When hexagonal HgZnS2 in P63mc is calculated with vdW-DF2, the average volume per atom is 26.0 Å³/atom.